Calculations on In1 O6 Y3 (space group Cmc21) with r²SCAN yield a mass density of 5.76 g/cc. With r²SCAN, we obtain for Co3 Ir2 La8 (space group C2/m) a mass density of 7.29 g/cc. With r²SCAN, we obtain for Ba2Cu3GaSn4 (space group P-4m2) a mass density of 6.96 g/cc. With r²SCAN+rVV10, we obtain for CuRuO4 (space group I41/a) a mass density of 5.65 g/cc.